{"compound": "Sr2Ta5O9 (100) surface", "space_group": "P4/mmm, #123", "method": "r2SCAN", "γ_surf [J/m2]": 1.44}
{"compound": "Lu8Y7FeO16(O2)8", "space_group": "Cm, #8", "method": "PBE0", "remark": "the magnetic order is undecided", "magnetic moment [Bohr magnetons per atom]": 0.10}